Computed values

Task: estimate the DD-PBE0 on HSE06 geometries result for Tc_{Sn} in cassiterite (tin dioxide) (charge 0, spin 3/2, about D2h symmetry, nucleus: Tc with 6 O at 2.02 to 2.03 Å, part of the defect and with the most spin) (remark: not checked against measurements).
Answer: e²qQ/h of ⁹⁹Tc -14.4 MHz

Task: estimate the r2SCAN on HSE06 geometries result for Tc_{Al} in corundum (alumina) (charge -1, spin 1/2, about C3 symmetry, nucleus: Tc with 6 O at 2.07 to 2.10 Å, part of the defect and with the most spin) (remark: not checked against measurements).
Answer: e²qQ/h of ⁹⁹Tc -46.0 MHz